Calculated properties

Q: What does HISS give for oxygen vacancy with incorporated nitrogen near the interface between amorphous HfO2 and the amorphous InGaZn4O7 beneath it (1.0 Å into the amorphous HfO2 from interface 1) (remark: one site in one model; a nearby site is lower; a lower state of another sort isn't counted; includes a wider rearrangement of the stack; the same calculation in HSE06 missed its lab check)?
A: The transition level above valence band of amorphous InGaZn4O7 (+3/+2) is 1.81 eV.

Q: What does TASK give for an O vacancy near the interface of amorphous Al2O3 on amorphous InGaZn4O7 (0.4 Å into the amorphous Al2O3 from interface 2, at a site bonded to 2 Al + 1 In) (remark: one site in one model; a metastable level in HSE06; the same calculation in HSE06 missed its lab check)?
A: The transition level above valence band of amorphous InGaZn4O7 (+1/0) is 1.38 eV.